Formula	Symmetry	Functional	Remark	Pugh's ductility index (B/G)	Longitudinal wave speed cL [km/s]	Transverse elastic wave velocity vt [km/s]	vm [km/s]	Debye temperature (ΘD) [K]	Amorphous limit of the lattice thermal conductivity [W m-1 K-1]
monoclinic Hf₂W₂C₃	C2/m	DFT (r2SCAN)	metallic, and in good metals electrons carry most of the heat	1.99	5.15	2.83	3.15	401	1.1
rhombohedral Sc₈PSe₄S₃	R3̄m	DFT (r2SCAN)	metallic, and in good metals electrons carry most of the heat	1.73	6.20	3.54	3.94	438	1.0
triclinic Cu₃ZnV₄O₁₄	P1	DFT (r2SCAN)	-	2.38	5.39	2.80	3.13	393	1.1
monoclinic C₂₃H₂₈N₂O₅	C2	r²SCAN+rVV10	-	2.25	3.53	1.86	2.08	300	0.94
rhombohedral Ba₂Pd₆BAs	R3̄m	DFT (r2SCAN)	metallic, and in good metals electrons carry most of the heat	3.77	3.91	1.73	1.95	216	0.56
tetragonal MnFe₃Co₄	P4/mmm	DFT (r2SCAN)	metallic, and in good metals electrons carry most of the heat	1.62	6.69	3.89	4.32	570	1.6
Ba2LaFe3O8	P4/mmm	r²SCAN+U	-	1.95	6.15	3.40	3.78	473	1.3
Tb2Ni3B6	Cmmm	DFT (r2SCAN)	metallic, and in good metals electrons carry most of the heat	1.34	7.00	4.28	4.72	642	1.8
orthorhombic Gd₂TeO₆	P2₁2₁2₁	DFT (r2SCAN)	-	2.21	5.50	2.92	3.27	407	1.1
tetragonal YSc₂Au₃	P4/mmm	DFT (r2SCAN)	metallic, and in good metals electrons carry most of the heat	2.88	3.91	1.91	2.14	233	0.57
tetragonal ZrCu₂Ge₂	I4/mmm	DFT (r2SCAN)	metallic, and in good metals electrons carry most of the heat	3.35	4.90	2.26	2.55	305	0.85
hexagonal CaMg₃Zn₃	P6₃/m	DFT (r2SCAN)	metallic, and in good metals electrons carry most of the heat	2.65	4.16	2.08	2.34	254	0.62